Computed values

compound  system  functional  remark  bilayer binding energy [J/m^2]
MoSTe  sheet, two layers, parallel, S over Mo  PET-OMAD-S+D3(BJ) (machine-learned potential)  -  1.083
SnSSe  sheet, two layers, turned 180°, S over Se  r2SCAN+D3(BJ)  -  0.165
Tl2O (thallium(I) oxide)  ultrathin sheet, bilayer, parallel stacking, Tl over Tl  MACE-MPA-0 (machine-learned potential)  -  0.021
PbSe  sheet, two layers, turned 180°, Pb over Pb  LDA  -  0.317
MoTe2 (molybdenum ditelluride)  ultrathin sheet, bilayer, one layer rotated by 180°, Te at the hollow site  rev-vdW-DF2  -  0.299
Bi2S3 (bismuth sulfide)  ultrathin sheet, bilayer, parallel stacking, S above subsurface S  rev-vdW-DF2  -  0.290
SnZnTe2  sheet, two layers, parallel, Te over a hollow  PBE+D3(BJ)  -  0.334
BiSbSeTe2  sheet, two layers, turned 180°, Te over Bi  PBE+D3(BJ)  -  0.407
WSSe  ultrathin sheet, 180°-twisted bilayer, Se-on-S stacking  PET-OMat-S+D3(BJ) (machine-learned potential)  -  0.386
MoSe2 (molybdenum diselenide)  ultrathin sheet, bilayer, one layer rotated by 180°, Se at the hollow site  LDA  -  0.191
Bi2Se3 (bismuth selenide)  ultrathin sheet, bilayer, 0° twist, Se atop Bi  PET-OMat-S+D3(BJ) (machine-learned potential)  -  0.333
WSeTe  sheet, two layers, parallel, Te over Se  CHGNet 0.3.0+D3(BJ) (machine-learned potential)  -  0.420
GaS (gallium(II) sulfide)  ultrathin sheet, bilayer, one layer rotated by 180°, S at the hollow site  PBE+D3(BJ)  -  0.278
WS2 (tungsten disulfide)  ultrathin sheet, 180°-twisted bilayer, S-on-W stacking  PET-OMAD-S+D3(BJ) (machine-learned potential)  -  0.879
WTe2  sheet, two layers, parallel, Te over W  rev-vdW-DF2  doubtful  0.353
PtSSe  ultrathin sheet, 180°-twisted bilayer, S-on-Pt stacking  PBE+D3(BJ)  -  0.510